First-principles data

InGaSe$_{3}$ (space group R3m)
functional: r2SCAN+rVV10
density: 5.50 g/cm³
energy above competing phases: 21 meV/atom
cohesive energy: 3.43 eV/atom

CdIn$_{4}$Sb$_{4}$S (space group R3m)
functional: r2SCAN+rVV10
density: 5.51 g/cm³
energy above competing phases: 36 meV/atom
cohesive energy: 2.90 eV/atom

Ta2Ga5Al (space group P21)
functional: r2SCAN+rVV10
density: 9.93 g/cm³
energy above competing phases: 0 meV/atom
cohesive energy: 4.71 eV/atom
states at Fermi level: 0.14 per eV per atom

ordered Ge$_{0.375}$Si$_{0.625}$ (space group Pmma)
functional: r2SCAN+rVV10
density: 3.55 g/cm³
energy above competing phases: 8 meV/atom
cohesive energy: 4.53 eV/atom

B7AsO12 (space group P-1)
functional: r2SCAN
density: 2.31 g/cm³
energy above competing phases: 27 meV/atom
cohesive energy: 6.37 eV/atom

Sc$_{7}$IrBr$_{12}$ (space group R$\bar{3}$)
functional: r2SCAN+rVV10
density: 4.54 g/cm³
energy above competing phases: -1 meV/atom
cohesive energy: 4.48 eV/atom

Mg$_{4}$Ta$_{6}$Mo$_{6}$Ge$_{2}$C$_{9}$ (space group C2/m)
functional: r2SCAN-L
density: 9.08 g/cm³

ordered Ba$_{0.125}$Ca$_{0.875}$Ta$_{2}$O$_{6}$ (space group Cm), ISPIN = 1
functional: r2SCANh
density: 7.21 g/cm³

Ba$_{4}$PdPt$_{3}$Si$_{4}$ (space group P1)
functional: r2SCAN
density: 7.25 g/cm³
energy above competing phases: 68 meV/atom
cohesive energy: 4.94 eV/atom
states at Fermi level: 0.36 per eV per atom

Co$_{2}$SiB$_{2}$ (space group Cmmm)
functional: r2SCAN
density: 6.64 g/cm³
energy above competing phases: 239 meV/atom
cohesive energy: 5.37 eV/atom
states at Fermi level: 0.40 per eV per atom

ScB$_{3}$C$_{3}$ (space group Pmm2)
functional: r2SCAN
density: 2.78 g/cm³
cohesive energy: 6.74 eV/atom
states at Fermi level: 0.147 per eV per atom

TiRh (space group P4/mmm)
functional: r2SCAN
density: 8.50 g/cm³
energy above competing phases: 24 meV/atom
cohesive energy: 5.85 eV/atom
states at Fermi level: 1.12 per eV per atom
measured: TiRh (phase not stated): density = 8.31 g/cm³

Sn$_{12}$Ta$_{5}$Se$_{22}$ (space group P1)
functional: r2SCAN+rVV10
density: 6.97 g/cm³
energy above competing phases: 13 meV/atom
cohesive energy: 4.30 eV/atom
states at Fermi level: 0.26 per eV per atom

Ti$_{3}$N$_{4}$ (space group Pm$\bar{3}$m)
functional: r2SCAN+rVV10
density: 4.69 g/cm³
energy above competing phases: 286 meV/atom
cohesive energy: 6.34 eV/atom
states at Fermi level: 0.34 per eV per atom

K$_{2}$Ga$_{7}$Sn (space group P$\bar{4}$m2)
functional: r2SCAN+rVV10
density: 5.11 g/cm³
energy above competing phases: 25 meV/atom
cohesive energy: 2.84 eV/atom
states at Fermi level: 0.26 per eV per atom

PdGeTeO6 (space group P312)
functional: r2SCAN
density: 6.50 g/cm³
energy above competing phases: 30 meV/atom
cohesive energy: 4.15 eV/atom

Zn$_{8}$Ti$_{6}$V$_{6}$N$_{9}$ (space group P$\bar{3}$)
functional: r2SCAN
density: 6.37 g/cm³
energy above competing phases: 35 meV/atom
cohesive energy: 4.94 eV/atom
states at Fermi level: 0.25 per eV per atom

Na$_{4}$InO (space group F$\bar{4}$3m)
functional: r2SCAN
density: 2.62 g/cm³
energy above competing phases: 155 meV/atom
cohesive energy: 2.20 eV/atom
states at Fermi level: 0.22 per eV per atom

Cs$_{2}$SiTe$_{3}$ (space group C2/m)
functional: r2SCAN+rVV10
density: 4.12 g/cm³
energy above competing phases: 39 meV/atom
cohesive energy: 3.12 eV/atom

Sc$_{2}$VO$_{4}$ (space group P$\bar{1}$)
functional: r2SCAN
density: 4.32 g/cm³
energy above competing phases: 62 meV/atom
cohesive energy: 6.78 eV/atom

BiInO$_{4}$ (space group P2/c)
functional: r2SCAN
density: 8.22 g/cm³
energy above competing phases: 28 meV/atom
cohesive energy: 3.97 eV/atom

CaTe$_{2}$O$_{7}$ (space group P2$_{1}$2$_{1}$2$_{1}$)
functional: r2SCAN
density: 4.82 g/cm³
energy above competing phases: 75 meV/atom
cohesive energy: 4.13 eV/atom

HoErFeB$_{6}$ (space group Pbam)
functional: r2SCAN+rVV10
density: 8.36 g/cm³
states at Fermi level: 0.123 per eV per atom

PbSn$_{2}$O$_{4}$ (space group P4$_{2}$/mbc)
functional: r2SCAN
density: 6.73 g/cm³
energy above competing phases: 419 meV/atom
cohesive energy: 4.14 eV/atom